LiMg2NpO6 in R3 by r2SCAN -> distance to the next conduction band 0.84 eV, hole mass 2.7 m_e, hole density of states mass 10 m_e, effective density of valence states at 300 K 8.4e+20 per cm³, distance to the next valence band 0.15 eV
ScGaF6 in Fm-3m by r2SCAN -> distance to the next conduction band 0.00 eV, hole mass 3.7 m_e, hole density of states mass 17 m_e, effective density of valence states at 300 K 1.7e+21 per cm³, distance to the next valence band 0.00 eV
NaCeClF4 in C2/m by r2SCAN -> distance to the next conduction band 0.03 eV, hole mass 2.3 m_e, hole density of states mass 10 m_e, effective density of valence states at 300 K 8.1e+20 per cm³, distance to the next valence band 0.46 eV
CeZrGe2O8 in I-4m2 by r2SCAN -> distance to the next conduction band 0.00 eV, hole mass 1.7 m_e, hole density of states mass 9.9 m_e, effective density of valence states at 300 K 7.8e+20 per cm³, distance to the next valence band 0.00 eV